First-principles data

one-shot HSE06 on r²SCAN+rVV10 orbitals and geometries predicts that a t-HfO₂ (001) slab in vacuum (P42/nmc, 6 cation layers) (indexed using lattice parameters 3.6, 3.6 and 5.2 Å, applied biaxial strain of +3%, nothing adsorbed, symmetry-restricted geometry) (remark: not checked against measurements; keeps its phase only while its symmetry is held) has an E_surf (mean of both faces, relative to the equally strained crystal) of 1.3 J/m2 and an energy with respect to strain-free monoclinic bulk (P21/c) of 642.1 meV per cation.
r2SCAN gives the Σ15 (5-12)[11-2] symmetric tilt grain boundary in diamond-cubic Si (remark: may depend on the cell's size) a shortest Si-Si distance of 2.27 Å.
ωB97M-V//ωB97X-D3(BJ) gives the gas-phase reaction CH3CH2SH + Si(OH)(OSiH3)3 → H2O + Si(OSiH3)3(SCH2CH3) (second reactant: a molecular model of a lone silanol; surface modeled: silica) (remark: not checked against measurements) a 298 K reaction enthalpy of 53.1 kJ mol⁻¹, a Gibbs free energy of reaction at 100 °C and 1 bar of 71.4 kJ mol⁻¹, a Gibbs free energy of reaction at 200 °C and 1 bar of 76.8 kJ mol⁻¹, a Gibbs free energy of reaction at 300 °C and 1 bar of 82.3 kJ mol⁻¹ and a Gibbs free energy of reaction at 400 °C and 1 bar of 87.9 kJ mol⁻¹.
HISS predicts that the near-interface indium dangling bond (backed by two arsenic atoms and one oxygen atom) in a stack of Al₂O₃ on indium-terminated InAs(001) (0.7 Å into the InAs from interface 2, the lower cation-terminated (001) face of InAs against Al2O3, total charge 0, reaction: In• + H2 → In-H + H) (remark: one path at one site in one model; the released atom ends up bonded, not free; not checked against measurements) has an apparent reaction barrier measured from the isolated neutral dangling bond and gaseous H₂ of 2.13 eV, a final-state energy on the reaction path, measured from the unreacted neutral dangling bond and isolated H₂ of 2.04 eV and a reaction energy for infinitely separated reactants and products of 1.93 eV.